Computed values

1. clean β-Ga₂O₃(010), ordered monolayer of the amine C8H19N (R-NH2 → RNH2*, R = octyl), 1.46 molecules per nm², 1 per cell: rev-vdW-DF2 (remark: this kind of calculation missed its lab check; such changes were mostly too negative) ΔWF upon coating (vacuum-level offset, band bending not included) -1.15 eV
2. bare TiN(100), ordered monolayer of the thiol C7H8S (R-SH → RS* + ½ H2, R = benzyl), 4.48 molecules per nm², 2 per cell: BEEF-vdW on rev-vdW-DF2 geometries (remark: this kind of calculation missed its lab check; such changes were mostly too negative) work function shift relative to the uncoated surface 1.32 eV
3. bare wurtzite ZnO(10-10), ordered monolayer of the carboxylic acid C12H24O3 (R-COOH → RCOO* + H*, R = 11-hydroxyundecyl, H* on a surface anion), 4.47 molecules per nm², 3 per cell: BEEF-vdW on rev-vdW-DF2 geometries (remark: this kind of calculation missed its lab check; such changes were mostly too negative) ΔWF upon coating (vacuum-level offset, band bending not included) -0.73 eV
4. clean aluminum (111) surface, ordered monolayer of the phosphonic acid C11H25O4P (R-PO(OH)2 → RPO3H* + ½ H2, R = 11-hydroxyundecyl), 4.84 molecules per nm², 1 per cell: BEEF-vdW on rev-vdW-DF2 geometries (remark: this kind of calculation missed its lab check; such changes were mostly too negative; a thicker slab binds a little more weakly; its size may be too small, as electrons can leak through the layer) work function shift relative to the uncoated surface -2.21 eV
5. bare ZrN(100) surface, ordered monolayer of the amine C12H27N (R-NH2 → RNH2*, R = dodecyl), 3.82 molecules per nm², 2 per cell: r2SCAN+rVV10 on rev-vdW-DF2 geometries (remark: this kind of calculation missed its lab check; such changes were mostly too negative) work function shift relative to the uncoated surface -1.22 eV
6. bare Ir(111), ordered monolayer of the carboxylic acid C13H26O2 (R-COOH → RCOO* + ½ H2, R = dodecyl), 5.24 molecules per nm², 1 per cell: BEEF-vdW on rev-vdW-DF2 geometries (remark: this kind of calculation missed its lab check; such changes were mostly too negative) work function shift relative to the uncoated surface -2.18 eV
7. bare TiO₂(110) in the rutile structure, ordered monolayer of the phosphonic acid C10H6F17O3P (R-PO(OH)2 → RPO3H* + H*, R = 1H,1H,2H,2H-perfluorodecyl, H* on a surface anion), 3.49 molecules per nm², 2 per cell: r2SCAN+rVV10 on rev-vdW-DF2 geometries (remark: this kind of calculation missed its lab check; sensitive to the slab's thickness; such changes were mostly too negative) ΔWF upon coating (vacuum-level offset, band bending not included) 0.82 eV
8. bare MgO(100) surface, ordered monolayer of the alcohol C18H38O (R-OH → RO* + H*, R = octadecyl, H* on a surface anion), 3.25 molecules per nm², 2 per cell: r2SCAN+rVV10 on rev-vdW-DF2 geometries (remark: this kind of calculation missed its lab check; such changes were mostly too negative; protons moved, so the layer isn't quite the equation's product) ΔWF upon coating (vacuum-level offset, band bending not included) 0.06 eV
9. bare RuAl(110), ordered monolayer of the amine C4H11N (R-NH2 → RNH2*, R = butyl), 5.32 molecules per nm², 2 per cell: optB88-vdW on rev-vdW-DF2 geometries (remark: this kind of calculation missed its lab check; r2SCAN+rVV10's magnetism here may be an artefact; such changes were mostly too negative; noisy by about 0.05 eV; its size may be too small, as electrons may leak into the layer) work function shift relative to the uncoated surface -3.12 eV
10. clean nickel (111) surface, ordered monolayer of the sulfonic acid C4H10O3S (R-SO3H → RSO3* + ½ H2, R = butyl), 3.85 molecules per nm², 1 per cell: r2SCAN+rVV10 on rev-vdW-DF2 geometries (remark: this kind of calculation missed its lab check; such changes were mostly too negative) work function shift relative to the uncoated surface -0.41 eV
11. bare tetragonal SrTiO3(001), SrO-ended, ordered monolayer of the phosphonic acid C12H27O3P (R-PO(OH)2 → RPO3H* + H*, R = dodecyl, H* on a surface anion), 2.2 molecules per nm², 2 per cell: r2SCAN+rVV10 on rev-vdW-DF2 geometries (remark: this kind of calculation missed its lab check; such changes were mostly too negative; protons moved, so the layer isn't quite the equation's product; includes a rearrangement of the surface) ΔWF upon coating (vacuum-level offset, band bending not included) 2.06 eV
12. bare Pt(111), ordered monolayer of the thiol C10H5F17S (R-SH → RS* + ½ H2, R = 1H,1H,2H,2H-perfluorodecyl), 3.75 molecules per nm², 1 per cell: rev-vdW-DF2 (remark: this kind of calculation missed its lab check; such changes were mostly too negative) work function shift relative to the uncoated surface -0.47 eV